Within PBEsol, K2CuAs (space group Cmcm, #63) is found to have a hole eff. mass (directional harmonic avg.) of 1.587 mₑ. Within GFN1-xTB (tight binding), cubic BN (at 1.5 GPa) is found to have a hole eff. mass (directional harmonic avg.) of 0.743 mₑ. PbCdSe2 (space group R-3m, #166) was studied in TPSS, where its hole eff. mass (directional harmonic avg.) equals 0.373 mₑ. ordered WSe0.5Te1.5 (space group P-3m1, #164) was studied in rVV10, where its hole eff. mass (directional harmonic avg.) equals 0.668 mₑ, its GH equals 29.85 GPa, its E_Hill equals 72.79 GPa, its highest Γ-point phonon frequency of the simulation cell equals 258.7 cm⁻¹, its energy relative to the P3m1 ordering with 7% unlike pairs equals 0.993 meV/atom and its Voigt-Reuss-Hill Poisson ratio ν_VRH equals 0.219. 2H delafossite CuGaO2 (+3% biaxial strain in the (0001) plane) was studied in PBE (remark: doubtful), where its hole eff. mass (directional harmonic avg.) equals 3.175 mₑ. Within vdW-DF, Mg2CdSnS4 (space group Pmm2) (remark: doubtful) is found to have a hole eff. mass (directional harmonic avg.) of 0.666 mₑ. Within mBJ, ordered Ga0.5Al0.5P (space group Cm, #8) (+2.4% uniaxial strain along [010]) is found to have a hole eff. mass (directional harmonic avg.) of 0.434 mₑ. Within PBEsol, a sheet of Hf2SnTiS8 is found to have a hole eff. mass (directional harmonic avg.) of 0.329 mₑ. Sc2GaN3 (space group I4/mmm, #139) was studied in PBEsol, where its hole eff. mass (directional harmonic avg.) equals 0.337 mₑ, its GH equals 143.9 GPa, its E_Hill equals 351.4 GPa, its elastic constant C11 equals 418.9 GPa and its elastic constant C12 equals 68.78 GPa. ordered Ge0.25Si0.75 (space group Cm, #8) (+0.75% uniaxial strain along [100]) was studied in GFN1-xTB (tight binding), where its hole eff. mass (directional harmonic avg.) equals 0.256 mₑ, its strain energy equals 0.454 meV/atom and its uniaxial stress (tension positive) equals 0.858 GPa. Within PBE+D3, AgAl5Se8 (space group F-43m, #216) is found to have a hole eff. mass (directional harmonic avg.) of 0.738 mₑ. Within TASK, Ge2InSbTe5 (space group Cm, #8) (+4.5% biaxial strain in the (100) plane) is found to have a hole eff. mass (directional harmonic avg.) of 0.421 mₑ. LaP3O8 (space group Cm, #8) was studied in TPSS, where its hole eff. mass (directional harmonic avg.) equals 1.784 mₑ. Within LDA, YSc2InN4 (space group R3m) (-3.6% biaxial strain in the (0001) plane) is found to have a hole eff. mass (directional harmonic avg.) of 0.401 mₑ. Within PBE, Ag2TaNbO6 (space group R3, #146) is found to have a hole eff. mass (directional harmonic avg.) of 1.749 mₑ. Ba3W2O9 (space group R-3c) (+1.5% shear strain between [1-100] and [0001]) was studied in LDA, where its hole eff. mass (directional harmonic avg.) equals 3.323 mₑ, its strain energy equals 0.197 meV/atom and its shear stress equals 0.317 GPa.